Calculated properties

| Formula | Symmetry | System | Theory | Remark | Result |
|---|---|---|---|---|---|
| a-Si3N4 with 4.3 NH2/nm² and 4.3 NH/nm² | - | (benzene)(1,3-cyclohexadiene)ruthenium adsorbed on a full inhibitor layer of acetic acid (bound by AcOH + NH2* → C2H3O2* + NH3; 4.3 per nm²), less one molecule per cell,, in-plane cell area 1.16 nm², pressure of the gas 10 Pa | transition-state theory on optB88-vdW//r2SCAN+rVV10 | not checked against measurements; one patch of a glass that a learned potential made; the slab has a lower form; with estimated vibrations | lg θeq for molecular adsorption at 250 °C, with no reactions considered -4.8 |
| AlN(10-10) with all Al on-top sites singly occupied by NH2 and all N on-top sites by H | - | band of the C-H stretch of CH2 bonded to C and N (the 3rd highest in wavenumber of 3 such; 4 modes per cell) at the reacting site after the step N-H* + Hf(NEtMe)4 → N-Hf(NEtMe)3* + HNEtMe, computational cell 0.9 nm² in area | r2SCAN+rVV10 | the product may have lower forms | mean length of the bonds involved in the stretch 1.107 Å |
| bond-breaking step that turns adsorbed SiF3N(CH3)2 into adsorbed SiF2N(CH3)2 plus fluorine adatom on Ni/Si-terminated NiSi(111) | - | - | optB88-vdW//rev-vdW-DF2 | not checked against measurements | reaction energy with each species adsorbed separately -1.26 eV |
| perovskite SrHfO3 with 2 La for Sr and 1 Sr vacancy in 8 formula units | - | lowest arrangement found, stress-free, space group Pm, pseudocubic axes a ≤ b ≤ c | PBEsol | the same calculation in PBEsol on the r2SCAN+rVV10 structure missed its lab check | ε∞ along a 4.50; b-axis optical permittivity 4.48; ε^∞_cc 4.51 |
| HfO2 with tantalum on 12.5% of its cation sites and charge-compensating vacancies on 3.12% of its cation sites, in the polar orthorhombic Pca2_1 phase | - | 0 GPa, one Hf27Ta4O64 quasirandom supercell, spatially uniform +P to −P switching, tetragonal pathway | PBEsol | the same calculation in r2SCAN+rVV10 missed its lab check; the tetragonal structure is distorted; real films switch at far lower fields | Ec,int from the path's maximum slope, forward direction 14.8 MV/cm; intrinsic coercive field from the maximum slope of the switching path, backward 11.8 MV/cm |
| the reaction Mo((CH3)3CNH)N* → Mo((CH3)3CN)N* + H* on Mo/N-terminated β-Mo2N(001) | - | - | rev-vdW-DF2 | - | d(N–H) at the transition state for the bond being cleaved 1.45 Å; magnitude of the imaginary vibrational wavenumber at the saddle point, slab kept rigid 1269 cm^-1; net adsorbate charge at the transition state from Bader analysis -0.99 e; zero-point energy correction to the forward activation energy -0.18 eV |
| ZB AlN containing 16.7% calcium and 16.7% zirconium (cation basis) | - | cell and ions relaxed to zero stress, single Al32Ca8Zr8N48 SQS cell | r2SCAN+rVV10 | not checked against measurements | a-axis lattice parameter 4.605 Å |
| La2PBr2 | P-3m1 | r2SCAN structure | LAK | without dispersion, so weakly bound layers or chains may lie too far apart | ρλ along the a axis at constant λ 23.1 ×10⁻¹⁶ Ω m²; ρ₀λ product along c (constant mean free path approximation) 2440 ×10⁻¹⁶ Ω m²; ρ×λ figure of merit (constant mean free path, from the isotropic average of the conductivity tensor) 34.5 ×10⁻¹⁶ Ω m² |